Calculated properties

- a-Zr0.62B0.38: DFT (r2SCAN) (remark: a learned potential made the glass) vibrational specific heat (harmonic, T = 100 K) 0.187 J/(g K), vibrational specific heat (harmonic, T = 150 K) 0.250 J/(g K), vibrational specific heat (harmonic, T = 200 K) 0.292 J/(g K), vibrational specific heat (harmonic, T = 250 K) 0.321 J/(g K), vibrational specific heat (harmonic, T = 300 K) 0.341 J/(g K), vibrational specific heat (harmonic, T = 400 K) 0.366 J/(g K)
- melt-quenched amorphous Se0.9Sb0.05Te0.05: r2SCAN with HSE06's shift (remark: a learned potential made the glass; this method failed a lab check: Tauc gap, between like materials) computed Tauc bandgap Eg 1.241 eV
- melt-quenched amorphous Al0.62Y0.15Zr0.13La0.1O1.56: r2SCAN+rVV10 (remark: a learned potential made the glass; this method failed its lab check; its conductivities tend to be low) Allen–Feldman thermal conductivity κAF at T = 100 K 0.447 W/mK, Allen–Feldman thermal conductivity κAF at T = 150 K 0.646 W/mK, Allen–Feldman thermal conductivity κAF at T = 200 K 0.792 W/mK, Allen–Feldman thermal conductivity κAF at T = 250 K 0.898 W/mK, Allen–Feldman thermal conductivity κAF at T = 400 K 1.08 W/mK, Allen–Feldman thermal conductivity κAF at T = 500 K 1.13 W/mK
- amorphous Sb31As12Se52Te5: r2SCAN+rVV10 (remark: a learned potential made the glass; this method failed its lab check; its conductivities tend to be low) Allen–Feldman thermal conductivity κAF at T = 100 K 0.147 W/mK, Allen–Feldman thermal conductivity κAF at T = 150 K 0.156 W/mK, Allen–Feldman thermal conductivity κAF at T = 200 K 0.160 W/mK, Allen–Feldman thermal conductivity κAF at T = 250 K 0.162 W/mK, Allen–Feldman thermal conductivity κAF at T = 400 K 0.164 W/mK, Allen–Feldman thermal conductivity κAF at T = 500 K 0.164 W/mK
- melt-quenched amorphous Hf0.41Zr0.39Al0.2O1.9: r2SCAN+rVV10 (remark: a learned potential made the glass) vibrational specific heat (harmonic, T = 500 K) 0.443 J/(g K), vibrational specific heat (harmonic, T = 600 K) 0.459 J/(g K)
- melt-quenched amorphous Hf0.37Al0.33La0.3O1.69: r2SCAN+rVV10 (remark: a learned potential made the glass; this method failed its lab check; its conductivities tend to be low) Allen–Feldman thermal conductivity κAF at T = 100 K 0.376 W/mK, Allen–Feldman thermal conductivity κAF at T = 150 K 0.521 W/mK, Allen–Feldman thermal conductivity κAF at T = 200 K 0.629 W/mK, Allen–Feldman thermal conductivity κAF at T = 250 K 0.708 W/mK, Allen–Feldman thermal conductivity κAF at T = 400 K 0.836 W/mK, Allen–Feldman thermal conductivity κAF at T = 500 K 0.876 W/mK
- amorphous Si24.5B13.2O49.2N13.1: r2SCAN+rVV10 (remark: a learned potential made the glass; the cells have voids) vibrational specific heat (harmonic, T = 500 K) 1.04 J/(g K), vibrational specific heat (harmonic, T = 600 K) 1.12 J/(g K)
- melt-quenched amorphous scandium-oxygen (40 at.% Sc and 60 at.% O), zirconium substitutional on scandium: hybrid DFT (HSE06) (remark: this method missed its lab check; a learned potential made the glass; only 2 of 6 sites gave a value) standard deviation of the vertical +1 → 0 trap level above the valence band edge, taken over sites 0.08 eV
- melt-quenched amorphous Si0.56Zr0.23B0.21O1.89: r2SCAN+rVV10 (remark: a learned potential made the glass) density ρ 2.84 g/cm3
- amorphous Hf46Zr36Al18 oxynitride with 13% N: r2SCAN+rVV10 (remark: a learned potential made the glass) Cahill minimum lattice thermal conductivity at 300 K 1.0 W/mK, κ_min (Cahill-Pohl, high-T limit) 1.2 W/mK, longitudinal acoustic velocity 5.46 km/s, transverse sound velocity 2.87 km/s
- amorphous Si76Al24 oxide: r2SCAN+rVV10 (remark: a learned potential made the glass; the cells have voids; this method failed its lab check; its conductivities tend to be low) Allen–Feldman thermal conductivity κAF at T = 600 K 1.10 W/mK
- melt-quenched amorphous Se0.481Ge0.21Te0.169Sb0.14: a learned potential density ρ 4.708 g/cm3, number density (ρN) 30.867 atoms/nm³